Simulation summary

| Compound | Symmetry | Case | Method | Remark | Result |
|---|---|---|---|---|---|
| beta-GaLiO2 | - | negative charge carriers (e⁻) | HSE06 + SOC | - | S (600 K, doping 1e+18 cm⁻³) -472 μV/K; S (600 K, doping 1e+19 cm⁻³) -277 μV/K; S (600 K, doping 1e+20 cm⁻³) -109 μV/K |
| PdP2 | C2/c | negative charge carriers (e⁻) | r2SCAN + SOC | The undoped crystal's own electrons and holes change the coefficient by 10 μV/K or more up to 10¹⁸ per cm³ at 600 K and up to 10¹⁹ at 900 K, and the second set's often at heavier doping and lower temperature too. Those values hang on the gap, and on giving electrons and holes the same relaxation time. r2SCAN usually makes a gap too narrow. HSE06 gives these bands a gap of 0.99 eV | S (600 K, doping 1e+18 cm⁻³) -457 μV/K; S (600 K, doping 1e+19 cm⁻³) -374 μV/K; S (600 K, doping 1e+20 cm⁻³) -207 μV/K; S (600 K, doping 1e+21 cm⁻³) -82 μV/K |
| GaAuSe2 | P4_2/m | negative charge carriers (e⁻) | r2SCAN + SOC | - | S (600 K, doping 1e+18 cm⁻³) -569 μV/K; S (600 K, doping 1e+19 cm⁻³) -374 μV/K; S (600 K, doping 1e+20 cm⁻³) -196 μV/K; S (600 K, doping 1e+21 cm⁻³) -79 μV/K |
| TiSnO4 | Cm | holes | HSE06 + SOC | - | S (600 K, doping 1e+18 cm⁻³) 646 μV/K; S (600 K, doping 1e+19 cm⁻³) 448 μV/K; S (600 K, doping 1e+20 cm⁻³) 255 μV/K; S (600 K, doping 1e+21 cm⁻³) 95 μV/K |